First-principles data

PdNiGe2, (100) film, about 9 Å thick (on the ordered crystal's own axes), with Co for the outermost Ni
functional: PBEsol
work function: 4.68 eV